Computed values

| compound | system | method | remark | result |
|---|---|---|---|---|
| MgZnO2:Al (Pmc2₁, No. 26) with Al substituting for 3.12% of the Mg (6.6×10²⁰ cm⁻³) | neutral dopants arranged periodically in an ordered alloy, cell fixed to the undoped r2SCAN cell | DFT-r2SCAN | not checked against measurements | average relative lattice constant change expected on relaxing the supercell 0.015 %; strain along the a axis on full cell relaxation -0.025 %; Δb/b₀ on relaxing the cell -0.029 %; lattice strain parallel to c on releasing the cell constraint 0.100 %; dopant lattice expansion coefficient β = (Δa/a)/N 0.23 Å3; calculated ΔEg from dopant-induced strain only -0.003 eV |
| hexagonal GaN (P63mc) in which Ca substitutes for 1.39% of the Ga (dopant concentration 6.1×10²⁰ cm⁻³) | periodic dopants in charge state q = 0, undoped lattice parameters from r2SCAN | DFT-r2SCAN | not checked against measurements | average relative lattice constant change expected on relaxing the supercell 0.221 %; lattice strain parallel to c on releasing the cell constraint 0.174 %; lattice strain ε⊥c for an unconstrained cell 0.245 %; dopant lattice expansion coefficient β = (Δa/a)/N 3.63 Å3; calculated ΔEg from dopant-induced strain only -0.042 eV |
| CdTe (F-43m) with P on 3.12% of the Te sites (4.5×10²⁰ cm⁻³) | periodic array of neutral dopants, at the undoped r2SCAN+rVV10 lattice | DFT-r2SCAN | not checked against measurements | average relative lattice constant change expected on relaxing the supercell -0.352 %; dopant lattice expansion coefficient β = (Δa/a)/N -7.80 Å3; calculated ΔEg from dopant-induced strain only 0.034 eV |